{"formula": "hydroxylated h-La2O3(0001) (rearranged, surface OH) after OH → Cl substitution at 0.8 nm⁻²", "case": "simulation cell with a 1.20 nm² cross-section parallel to the surface", "xc": "rev-vdW-DF2//r²SCAN+rVV10", "vacuum potential energy step change from the unmodified surface, relative to the deep-slab potential [eV]": 0.26}
{"formula": "bare W(110)", "case": "reaction MoOCl4 → MoOCl3* + Cl* at a full inhibitor layer of butylphosphonic acid (bound by BuPO3H2 → PC4H10O3* + ½ H2; 5.4 per nm²), 1.48 nm² cell", "xc": "r²SCAN+rVV10", "remark": "not checked against measurements; includes a rearrangement of the surface; the inhibitors move aside, over an unknown barrier", "ΔE_rxn (separated reactants → adsorbed products) [eV]": -1.32}
{"formula": "gas-phase ion-pair formation e⁻ + SnF4(OMe2) → SnF3(OMe2)⁺ + F⁻ + e⁻", "xc": "ωB97M-V//ωB97X-D3(BJ)", "remark": "not checked against measurements", "thermochemical reaction threshold ΔE(0 K) [eV]": 9.13}
{"formula": "reaction Al(CH3CH(CH2)CH3)2* → Al(CH3CH(CH2)CH3)* + CH3CH(CH2)CH3* on Al-terminated RuAl(100)", "xc": "optB88-vdW//rev-vdW-DF2", "remark": "this method puts whole depositions too far uphill", "ΔE_r (each adsorbed species calculated separately) [eV]": 0.34}
{"formula": "gas-phase dissociative ionization e⁻ + B(OMe) → B⁺ + OCH3 + 2 e⁻", "xc": "B2GP-PLYP-D3(BJ)//ωB97X-D3(BJ)", "remark": "not checked against measurements", "thermochemical reaction threshold ΔE(0 K) [eV]": 14.68}
{"formula": "As dangling bond (backed by one Al, one Ga and one In) with O in place of the As near the interface of Al2O3 on As-terminated In0.5Ga0.5As(001)", "case": "0.8 Å into In0.5Ga0.5As from its As-terminated (001) underside, which forms interface 2 with Al2O3", "xc": "TASK", "remark": "one site in one model; shallow levels aren't counted", "energetically favoured charge state with E_F at the top of the In0.5Ga0.5As valence band [e]": 0.00, "favored charge state under n-type-limit conditions, E_F = E_C of In0.5Ga0.5As [e]": -2}
{"formula": "the gas-phase dissociative electron attachment e⁻ + V(OH)3 → V(OH)2 + OH⁻", "xc": "ωB97M-V//ωB97X-D3(BJ)", "remark": "not checked against measurements", "thermochemical reaction threshold ΔE(0 K) [eV]": 2.21}
{"formula": "beta-Ga2O3", "sg": "C2/m", "case": "N on O's site, on the O site with 4 Ga neighbours at a mean 2.01 Å, net spin 1 μB at charge 0 and 0 μB at charge -1, in a metastable form at charge 0", "xc": "DD-r²SCAN", "ΔQ in the one-dimensional configuration coordinate diagram (0/-1) [amu^½ Å]": 3.24, "maximum ionic displacement between the 0 and -1 charge states [Å]": 0.25}
{"formula": "amorphous In-Ga-Zn oxide (In:Ga:Zn = 2:1:3)", "case": "Zn atom (bonded to 5 O at 1.94 to 2.25 Å), defect-free, quenched sample 2", "xc": "r²SCAN", "remark": "such values missed their lab check; a learned potential made the glass", "⁶⁷Zn NQCC (C_Q) [MHz]": -25.3, "EFG tensor asymmetry": 0.61}
{"formula": "product complex of the gas-phase ligand exchange Rh(hfac)(CO)2 + AlH3 → RhH(CO)2 + AlH2(hfac)", "case": "singlet; hfac: hexafluoroacetylacetonate", "xc": "PBE0-D3(BJ)//ωB97X-D3(BJ)", "remark": "not checked against measurements", "enthalpy at 298 K with respect to the infinitely separated reactants [kJ mol⁻¹]": -266.5}
{"formula": "polar orthorhombic (Pca21) ZrO2", "case": "(001) film at 0% biaxial strain", "xc": "GGA-PBEsol", "remark": "not checked against measurements", "lattice parameter a [Å]": 5.257, "lattice constant b [Å]": 5.051, "cell parameter c [Å]": 5.070}
{"formula": "C at the coincidence interface of Mo(110) with Ti-terminated TiN(111)", "case": "one solute atom per 0.98 nm², matched at 14:13 surface cells, rotated by 0.8°, TiN strained by 0.2% and -2.7%", "xc": "r²SCAN", "remark": "this method missed its lab check; an idealized interface, with no sites tried inside the TiN", "solute-induced change in the work of separation per solute atom in the Rice-Wang model, solute on the TiN side after fracture (negative = embrittling) [eV]": 0.83, "W_sep(segregated) − W_sep(clean) per unit area, solute on the TiN fracture surface [J/m^2]": 0.14}
{"formula": "rock-salt TaC", "sg": "Fm-3m", "case": "Sb on Ta's site", "xc": "r²SCAN", "remark": "not checked against measurements", "elastic dipole P, with P_ij = P δ_ij (positive for expansion of the host) [eV]": 11.0}
{"formula": "single Ni adatom at a B-type step on Ni(111)", "xc": "transition-state theory on r²SCAN+rVV10 with RPBE's prefactor", "remark": "this method missed its lab check on barriers", "terrace diffusion hop rate per path at 25 °C [s⁻¹]": 8.7e+10}
{"formula": "the gas-phase ion-pair formation e⁻ + RuFCl3 → RuCl3⁺ + F⁻ + e⁻", "xc": "r²SCAN-D4//ωB97X-D3(BJ)", "remark": "not checked against measurements; a ground state's spin is unsure", "thermochemical reaction threshold ΔE(0 K) [eV]": 9.34}
{"formula": "interstitial O in amorphous In-Ga-Zn oxide (In:Ga:Zn = 1:2:1)", "case": "at a site where it rests at charge 0 as a peroxide ion, with O bonded to Ga at 1.91 Å, Ga at 2.11 Å, and O bonded to Ga at 1.95 Å, Zn at 2.03 Å", "xc": "HSE06", "remark": "a learned potential made the glass; not checked against measurements, and a related check on crystals missed; the RPA puts such levels lower in energy; one site in one model; includes a lasting rearrangement of the glass", "transition level ε(0/-2) measured down from the CBM [eV]": 0.91}
{"formula": "a free-standing (101) film of 8 cation layers cut from polar orthorhombic (Pca21) HfO2", "case": "polar axis c, with 5 H2O taken up on each face per 36 Å² cell", "xc": "r²SCAN on r²SCAN+rVV10 geometries", "remark": "the same calculation in r2SCAN+rVV10 missed its lab check; includes the effect of the field from its faces' net charge; it may have no barrier to the lower form; only metastable", "average adsorption energy E_ads per H2O molecule, referenced to the clean slab (negative if favourable) [eV]": -1.207}
{"formula": "the reaction TaBr5* + SiH3* → TaBr4* + SiH3Br* on Si-terminated TaSi2(10-12)", "xc": "rev-vdW-DF2", "remark": "this method puts whole depositions too far uphill", "ΔE_r (each adsorbed species calculated separately) [eV]": 0.44}
{"formula": "CHOH(ads) → CH(ads) + OH(ads) on Rh(211)", "xc": "harmonic transition-state theory on r²SCAN+rVV10//rev-vdW-DF2", "remark": "the same calculation in rev-vdW-DF2 missed its lab check on barriers; the slab's lower magnetic state isn't used", "log10 of the rate constant of the forward reaction in s⁻¹ at 200 °C": 3.3, "log10 of the rate constant of the forward reaction in s⁻¹ at 300 °C": 5.0, "log10 of the rate constant of the forward reaction in s⁻¹ at 400 °C": 6.1, "log10 of the reverse rate constant in s⁻¹ at 300 °C, per site at unit coverages": -4.2}
{"formula": "CH2N(ads) → CH2(ads) + N(ads) on HfN(100) (Hf/N termination)", "xc": "harmonic transition-state theory on optB88-vdW//rev-vdW-DF2", "remark": "the same calculation in rev-vdW-DF2 missed its lab check on barriers; the program warned about an electronic state", "log10 of the rate constant of the forward reaction in s⁻¹ at 200 °C": -5.2, "log10 of the rate constant of the forward reaction in s⁻¹ at 300 °C": -2.3, "log10 of the rate constant of the forward reaction in s⁻¹ at 400 °C": -0.3, "log10 of the reverse rate constant in s⁻¹ at 300 °C, per site at unit coverages": 7.4}
{"formula": "a-InGaZnO4 model prepared by cooling at 3 K/ps", "case": "O atom (bonded to 1 In and 2 Ga; 3.75 Å from the defect) at an O vacancy (charge +2; the missing O was bonded to 1 Ga and 2 Zn; nearest metals Ga at 2.0 Å, Zn at 2.1 Å, Zn at 2.7 Å, Ga at 3.1 Å and Ga at 3.1 Å)", "xc": "r²SCAN", "remark": "not checked against measurements; a learned potential made the glass; the structure isn't a minimum in HSE06; includes a lasting rearrangement of the glass; without the cell's charged background, about 0.2 eV higher per unit of positive charge; with the core hole its sign may differ", "initial-state chemical shift of the O 1s binding energy from its mean in the defect-free film [eV]": -0.20, "initial-state oxygen 1s core-electron binding energy minus that of the same atom without the defect [eV]": -0.22}
{"formula": "a-Ga-Zn-O (cation ratio Ga:Zn = 5:1)", "case": "Ga atom (bonded to 4 O at 1.85 to 1.97 Å) (the higher in coupling of 2 such), defect-free, melt-quenched sample 2", "xc": "HSE06 on r²SCAN geometries", "remark": "such values missed their lab check; a learned potential made the glass", "nuclear quadrupole coupling constant C_Q of ⁷¹Ga [MHz]": 22.9}
{"formula": "amorphous Si3N4 with 4.3 NH2 and 4.3 NH per nm²", "case": "reaction N-H* + MoO2(acac)2 → N-MoO2(acac)* + Hacac (MoO2(acac)2 = bis(acetylacetonato)dioxomolybdenum) at a full inhibitor layer of acetylacetone (enol) (bound by Hacac + NH2* → C5H7O2* + NH3; 3.4 per nm²), less one molecule per cell,, 1.16 nm² cell", "xc": "ωB97M-V//r²SCAN+rVV10", "remark": "not checked against measurements; crowded by its periodic images; its edge-sharing tetrahedra may be unusually reactive; one patch of a glass that a learned potential made; the slab has a lower form", "activation energy from the adsorbed state [eV]": 2.25}
{"formula": "bare AlN(10-10)", "case": "band of the Al-O stretch of O bonded to Al and Mo (mixed with the Mo-O stretch of O bonded to Al and Mo; motion of the slab's own bonds; one mode per cell) at the reacting site after the step MoO2Cl2 → MoO2Cl* + Cl*, cell covering 0.9 square nanometres", "xc": "r²SCAN+rVV10", "remark": "the product may have lower forms", "bond length averaged over the stretching bonds [Å]": 1.758, "bond-parallel Cartesian force constant k_∥ between the two bonded atoms [eV/Å²]": 14.5, "participation of the named motion in the band [%]": 34}